1. melt-quenched amorphous InGaZnO$_{4}$ (quench rate 270 K/ps), Zn atom (bonded to 4 O at 1.92 to 1.97 Å), quenched sample no. 2, free of defects: DFT-r2SCAN (remark: such values missed their lab check; a learned potential made the glass; the sign means little, as η is near 1) C_Q(⁶⁷Zn) 14.6 MHz, EFG asymmetry parameter η 0.93
2. amorphous indium-zinc oxide (1:3 In:Zn), Zn atom (bonded to 5 O; to 4 O without the defect; 3.66 Å from the defect) at an O vacancy (charge 0; the missing O was bonded to 2 In and 2 Zn; nearest metals Zn at 1.5 Å, In at 1.9 Å, In at 2.4 Å, Zn at 2.6 Å and Zn at 3.0 Å): DFT-r2SCAN (remark: such values missed their lab check; a learned potential made the glass; it may ionize in a larger cell; includes a lasting rearrangement of the glass) C_Q(⁶⁷Zn) -17.9 MHz, EFG asymmetry parameter η 0.07
3. amorphous In-Zn oxide (In:Zn = 1:1), Zn atom (bonded to 4 O at 1.90 to 2.09 Å), defect-free, quenched sample 4: r²SCAN with semicore states (remark: such values missed their lab check; a learned potential made the glass) C_Q(⁶⁷Zn) -25.2 MHz